| Compound | Symmetry | System | Method | Result |
|---|---|---|---|---|
| tetragonal Nb3 Pd2 | No. 139 | -3% equibiaxial strain in (001) | optB88-vdW | density of states within about 0.2 eV of the Fermi level 0.738 states/eV per atom |
| orthorhombic Cl1 Ge1 I1 | No. 62 | in the SnClI lattice | HSE06 hybrid DFT | theoretical smallest direct gap 2.964 eV |
| tetragonal Ag2 O4 U1 | No. 139 | - | HSE06 hybrid DFT | bulk modulus 96 GPa |
| chalcopyrite CuBSe2 | I-42d | +1.5% biaxial strain in the (001) plane | DFT (PBEsol) | lowest optical phonon at the zone centre (negative if imaginary) 72.17 cm⁻¹ |
| orthorhombic Cu1 O2 Rb1 | No. 63 | - | PBEsol+DMFT | largest lasting moment of a d shell in the paramagnet 0.000 μB; largest instantaneous moment of a d shell 0.827 μB |
| orthorhombic Ag1 Ga1 Sr1 Zn2 | No. 44 | in the SrMgZn$_2$Ga lattice | r2SCAN+SOC | density of states within about 0.2 eV of the Fermi level 0.523 states/eV per atom |
| orthorhombic Cl5 Cs3 Li2 | No. 44 | - | DFT (PBEsol) | volume 28.2 Å³ per atom |
| orthorhombic O8 Se3 Te1 | No. 40 | - | optB88-vdW | theoretical band gap 3.17 eV |